Calculated properties

[DFT-r2SCAN] trigonal NaSc2Ti4Nb4N11 in P-3m1: shear modulus μ = 163 GPa, Young's modulus = 400 GPa
[r2SCAN+U+rVV10] K3Co5O10 in C2221: shear modulus μ = 46 GPa, Young's modulus = 122 GPa
[DFT-r2SCAN] orthorhombic Fe3GeSi3 in Pmma: shear modulus μ = 133 GPa, Young's modulus = 332 GPa
[DFT-r2SCAN] tetragonal La3IrIn4 in I4/mcm: shear modulus μ = 16 GPa, Young's modulus = 44 GPa
[DFT-r2SCAN] Sr5In in P21/c: shear modulus μ = 8 GPa, Young's modulus = 21 GPa
[r2SCAN+rVV10] orthorhombic Na2SbOF5 in Pmn21: shear modulus μ = 12 GPa, Young's modulus = 34 GPa
[DFT-r2SCAN] NaGe28MoTe6Se24 in P1: shear modulus μ = 20 GPa, Young's modulus = 46 GPa
[DFT-r2SCAN] TaRe3N6 in P63/mcm: shear modulus μ = 101 GPa, Young's modulus = 268 GPa
[DFT-r2SCAN] SnGe7 in P-43m: shear modulus μ = 48 GPa, Young's modulus = 115 GPa
[DFT-r2SCAN] monoclinic Bi2CrSiO8 in P21/m: shear modulus μ = 27 GPa, Young's modulus = 68 GPa
[DFT-r2SCAN] orthorhombic SrB2Se4 in Cccm: shear modulus μ = 24 GPa, Young's modulus = 61 GPa
[DFT-r2SCAN] monoclinic KBa3Al5SiO12Te in P2: shear modulus μ = 39 GPa, Young's modulus = 103 GPa
[DFT-r2SCAN] orthorhombic Ti9Si12Se2S in Imm2: shear modulus μ = 97 GPa, Young's modulus = 234 GPa
[DFT-r2SCAN] hexagonal Mg14MnIn in P-6m2: shear modulus μ = 26 GPa, Young's modulus = 65 GPa
[r2SCAN+U] orthorhombic MgNiIr5CdB2 in Cmmm: shear modulus μ = 93 GPa, Young's modulus = 248 GPa
[DFT-r2SCAN] rhombohedral Na2Pb2TeSe2 in R-3m: shear modulus μ = 19 GPa, Young's modulus = 49 GPa